Computed values

We ran PBEsol on the (11-20) surface of ZrTi2CrN4 (R3m, no. 160) (4.6 Å slab) and found that its mean distance to the nearest neighbour is 1.986 Å, its distance between the film's outermost nuclei is 3.164 Å and its shortest distance between two atoms is 1.807 Å.

We ran r²SCAN on the (100) surface of HfGeSe (P4/nmm, no. 129) (11.1 Å slab) and found that its mean distance to the nearest neighbour is 2.680 Å, its distance between the film's outermost nuclei is 9.531 Å and its shortest distance between two atoms is 2.603 Å.

We ran r²SCAN+D3(BJ) on an isolated sheet of TaHfS2Se2 (C2/m, no. 12) (2 layers thick) and found that its mean distance to the nearest neighbour is 2.531 Å, its height between the outermost atoms is 9.465 Å and its mean spacing of the layers is 6.153 Å.

When a (10-10)-oriented film of W6Ta (thickness ≈ 10 Å, indexed as {541} in the underlying cubic cell, Re substituted for the outermost W) is calculated with PBEsol, the mean distance to the nearest neighbour is 2.638 Å, the height between the outermost atoms is 9.268 Å and the distance from a replaced site to the nearest atom of the rest of the film is 2.481 Å.

When the (110) surface of AlAgAuY (F-43m, no. 216) (4.8 Å slab) is calculated with r²SCAN, the mean distance to the nearest neighbour is 2.719 Å, the distance between the film's outermost nuclei is 2.834 Å and the shortest distance between two atoms is 2.600 Å.

When the (11-20) surface of Ga5N2As2Sb (R3m, no. 160) (5.6 Å slab) is calculated with r²SCAN, the mean distance to the nearest neighbour is 2.193 Å, the distance between the film's outermost nuclei is 4.976 Å and the shortest distance between two atoms is 1.872 Å.

We ran HSE06 on the (100) surface of germania (Pnma, no. 62) (4.8 Å slab) and found that its mean distance to the nearest neighbour is 1.778 Å, its distance between the film's outermost nuclei is 2.433 Å and its shortest distance between two atoms is 1.757 Å.

When the (001) surface of CuRbTe3 (C2/c, no. 15) (15.4 Å slab) is calculated with r²SCAN, the mean distance to the nearest neighbour is 2.835 Å, the distance between the film's outermost nuclei is 14.49 Å and the shortest distance between two atoms is 2.552 Å.

When the (110) surface of MoTa2N3 (Pmc2_1, no. 26) (8.2 Å slab) is calculated with r²SCAN, the mean distance to the nearest neighbour is 2.007 Å, the distance between the film's outermost nuclei is 7.532 Å and the shortest distance between two atoms is 1.924 Å.

We ran r²SCAN on the (101) surface of Mo6W (I4/mmm, no. 139) (9.3 Å slab) and found that its mean distance to the nearest neighbour is 2.612 Å, its distance between the film's outermost nuclei is 8.533 Å and its shortest distance between two atoms is 2.541 Å.

We ran PBEsol on the (001) surface of NiYLa2 (Pnma, no. 62) (9.4 Å slab) and found that its mean distance to the nearest neighbour is 2.685 Å, its distance between the film's outermost nuclei is 7.483 Å and its shortest distance between two atoms is 2.559 Å.

When the (100) surface of NiAl2 (C2/m) (12.8 Å film) is calculated with r²SCAN, the mean distance to the nearest neighbour is 2.486 Å, the distance between the film's outermost nuclei is 11.16 Å and the shortest distance between two atoms is 2.424 Å.

We ran HSE06 on the (100) surface of AuAgFr2Cl6 (I4/mmm, no. 139) (3.6 Å slab) and found that its mean distance to the nearest neighbour is 2.575 Å, its distance between the film's outermost nuclei is 3.235 Å and its shortest distance between two atoms is 2.297 Å.

When a (11-20) film of YHf2N3 (about 10 Å thick (on the ordered crystal's own axes), with Er for the outermost Y) is calculated with PBEsol, the mean distance to the nearest neighbour is 2.191 Å, the height between the outermost atoms is 8.577 Å and the distance from a replaced site to the nearest atom of the rest of the film is 2.486 Å.

When the (100) surface of BaPt2Zn2 (I4/mmm) (4.3 Å film) is calculated with r²SCAN, the mean distance to the nearest neighbour is 2.660 Å, the distance between the film's outermost nuclei is 2.369 Å and the shortest distance between two atoms is 2.507 Å.

We ran r²SCAN+rVV10 on an isolated sheet of GeSeTe (P2_1/m, no. 11) (1-layer slab) and found that its mean distance to the nearest neighbour is 2.598 Å, its height between the outermost atoms is 3.017 Å, its lattice constant a is 3.885 Å and its lattice constant b is 8.023 Å.

When the (110) surface of Ga3NiCo2 (P4/mmm, no. 123) (3.9 Å slab) is calculated with r²SCAN, the mean distance to the nearest neighbour is 2.466 Å, the distance between the film's outermost nuclei is 2.354 Å and the shortest distance between two atoms is 2.412 Å.

We ran HSE06 on the (010) surface of ordered NaCl0.8Br0.2 (C2/m, no. 12) (4.0 Å slab) and found that its mean distance to the nearest neighbour is 2.645 Å, its distance between the film's outermost nuclei is 2.719 Å and its shortest distance between two atoms is 2.625 Å.

We ran r²SCAN on the (10-10) surface of NiPo (P63/mmc) (10.8 Å film) and found that its mean distance to the nearest neighbour is 2.665 Å, its distance between the film's outermost nuclei is 9.517 Å and its shortest distance between two atoms is 2.577 Å.

When the (100) surface of RaAgSF (P4/nmm) (6.4 Å film) is calculated with HSE06, the mean distance to the nearest neighbour is 2.547 Å, the distance between the film's outermost nuclei is 4.774 Å and the shortest distance between two atoms is 2.414 Å.

We ran PBEsol on the (100) surface of IrNdSi3 (I4mm, no. 107) (4.2 Å slab) and found that its mean distance to the nearest neighbour is 2.508 Å, its distance between the film's outermost nuclei is 2.395 Å and its shortest distance between two atoms is 2.371 Å.

We ran r²SCAN+rVV10 on a sheet of MnRhCl6 (C2) (2 layers) and found that its mean distance to the nearest neighbour is 2.320 Å, its height between the outermost atoms is 8.602 Å and its mean spacing of the layers is 5.764 Å.

When the (100) surface of AuSrP (Immm, no. 71) (8.6 Å slab) is calculated with r²SCAN, the mean distance to the nearest neighbour is 2.626 Å, the distance between the film's outermost nuclei is 6.534 Å and the shortest distance between two atoms is 2.263 Å.

We ran r²SCAN on the (100) surface of Ni5Ge (Cmmm) (10.6 Å film) and found that its mean distance to the nearest neighbour is 2.431 Å, its distance between the film's outermost nuclei is 8.977 Å and its shortest distance between two atoms is 2.401 Å.

When the (11-20) surface of NbHfVC3 (P3m1, no. 156) (4.7 Å slab) is calculated with r²SCAN, the mean distance to the nearest neighbour is 2.090 Å, the distance between the film's outermost nuclei is 3.232 Å and the shortest distance between two atoms is 1.991 Å.

When the (101) surface of MoTi2Ge2 (P4/mbm, no. 127) (12.3 Å slab) is calculated with r²SCAN, the mean distance to the nearest neighbour is 2.530 Å, the distance between the film's outermost nuclei is 11.93 Å and the shortest distance between two atoms is 2.462 Å.

When a (10-10)-oriented film of Cu2ScMg (thickness t ≈ 11 Å (ordered-cell indices), Pd substitution at the outermost Cu sites) is calculated with PBEsol, the mean distance to the nearest neighbour is 2.550 Å, the height between the outermost atoms is 9.867 Å and the distance from a replaced site to the nearest atom of the rest of the film is 2.527 Å.

When the (101) surface of Cr8Rh (I4/mmm) (10.8 Å film) is calculated with r²SCAN, the mean distance to the nearest neighbour is 2.312 Å, the distance between the film's outermost nuclei is 9.556 Å and the shortest distance between two atoms is 2.065 Å.

When the (110) surface of GaCuHf2 (Fm-3m, no. 225) (6.9 Å slab) is calculated with r²SCAN, the mean distance to the nearest neighbour is 2.732 Å, the distance between the film's outermost nuclei is 5.467 Å and the shortest distance between two atoms is 2.685 Å.

When the (100) surface of Sc3Mo4 (I4/mmm) (7.9 Å film) is calculated with r²SCAN, the mean distance to the nearest neighbour is 2.668 Å, the distance between the film's outermost nuclei is 6.709 Å and the shortest distance between two atoms is 2.444 Å.

We ran r²SCAN on the (110) surface of MoW2Ta3 (P4/mmm, no. 123) (4.5 Å slab) and found that its mean distance to the nearest neighbour is 2.655 Å, its distance between the film's outermost nuclei is 2.178 Å and its shortest distance between two atoms is 2.651 Å.

When the (101) surface of Ti2Ge (I4/mcm) (7.8 Å film) is calculated with r²SCAN, the mean distance to the nearest neighbour is 2.612 Å, the distance between the film's outermost nuclei is 6.364 Å and the shortest distance between two atoms is 2.578 Å.